When N-terminated Ta2N(0001) covered by Au(001) is calculated with r²SCAN+rVV10, the W_sep is 1.52 J m-2, the work of adhesion (limited to the metal's work of cohesion) is 1.52 J m-2, the θc is 84.6 ° and the interface distance d_int is 1.85 angstrom. When two-layer VO(OH)2 is calculated with r²SCAN+rVV10, the work of separation W_sep is 0.903 J m-2, the ks is 174 GPa/nm and the vdW gap between facing atomic planes is 0.455 angstrom. We ran r²SCAN+rVV10 on cubic V3Sn(100) on a cubic RbI(100) substrate (remark: this method failed a lab check: work of separation) and found that its W_sep is 0.740 J m-2. We ran r²SCAN+rVV10 on P4/mmm Sr2Nb5O9(001) on I4/mcm Ta2Ni(110) and found that its W_sep is 2.98 J m-2, its minimum distance across the interface d_min is 2.11 angstrom and its CPD is -0.875 eV. We ran r²SCAN+rVV10 on P-3m1 Ge2Sb2Te5(0001) on P21/c As2S3(010) and found that its W_sep is 0.262 J m-2, its minimum distance across the interface d_min is 3.40 angstrom and its dipole potential step across the interface is -0.134 eV. When tetragonal Sn(110) on a hexagonal Nb4AlC3(0001) substrate is calculated with r²SCAN+rVV10, the W_sep is 3.11 J m-2, the minimum distance across the interface d_min is 2.87 angstrom and the CPD is -0.0632 eV. We ran r²SCAN+rVV10 on cubic Y2C3(110) on a hexagonal Cr2AlC(10-10) substrate and found that its W_sep is 2.26 J m-2, its minimum distance across the interface d_min is 1.86 angstrom and its CPD is -1.78 eV. We ran r²SCAN+rVV10 on BaF2(110) covered by Nb(110) (remark: this method failed a lab check: a work of adhesion's change between two substrates) and found that its W_sep is 0.530 J m-2, its work of adhesion (limited to the metal's work of cohesion) is 0.535 J m-2 and its θc is 142 °.